| compound | system | functional | remark | initial-state part of the V 2p3/2 shift (relative to V bonded to O and 3 Cl in gaseous VOCl3) [eV] |
|---|---|---|---|---|
| SiO2(101) (α-cristobalite, single SiOH: 4.9 nm⁻²) | V atom (in Cl2H2NV; bonded to N and 2 Cl, and to O of the surface) of the adsorbed product of the step O-VCl3* + NH3 → O-VCl2(NH2)* + HCl (earlier: VCl4 binds at O-H and loses Cl as HCl), surface coverage 0.61 nm⁻² | r²SCAN ΔSCF on r²SCAN+rVV10 geometries | not checked against measurements; the product may have lower forms; about the mean of a spin-split line; less sure for a transition metal in a compound | -1.54 |